(001)-oriented silicon (2×1 surface, bare apart from the active site), band of the Si-Cl stretch of Cl bonded to Si (mixed with the motion of the slab's own bonds; one mode per cell) at the reacting site before the step Cl* + H* → HCl(g) (at the two atoms of one dimer (Si-Cl and Si-H)), cell covering 2.4 square nanometres / PBEsol / band position (harmonic approximation): 509 1/cm
alpha-quartz SiO₂, C dopant on a Si site adjacent to a C dopant on a Si site, charge +1, C1 symmetry, local vibrational mode: the highest of 5, mainly a stretch of O-C / PBEsol at r2SCAN's lattice (remark: its lab check passed, but had no case like this) / harmonic wavenumber ν̃: 1723 1/cm
β-phase Si₃N₄ (0001) surface with areal densities of 6.0 NH₂/nm² and 6.0 NH/nm², band of the N-H stretch of hydrogen-bonded NH bonded to Hf and Si (one mode per cell) at the reacting site after the step N-H* + Hf(MeCp)2Me(OMe) → N-Hf(MeCp)2(OMe)* + CH4, cell covering 1.5 square nanometres / PBEsol (remark: such values missed their lab check in r2SCAN+rVV10; the product may have lower forms) / band position (harmonic approximation): 3155 1/cm
monoclinic HfO2 (space group P21/c), Si on Hf's site, charge 0, C1 symmetry, local vibrational mode: the 2nd highest of 2, mainly a stretch of O-Si / r2SCAN (remark: its lab check passed, but had no case like this; may lie within the host's longitudinal optical band) / harmonic wavenumber ν̃: 857 1/cm / harmonic frequency with the defect's ²⁸Si replaced by ³⁰Si: 850 1/cm / harmonic wavenumber after ¹⁶O → ¹⁸O isotopic substitution of one oxygen atom 1.66 Å from the defect's silicon: 830 1/cm